SnSiO4 [Pmn21, No. 31], (100) surface plane, thickness t = 8.9 Å by DFT (LDA) => ionization potential (IP) 6.68 eV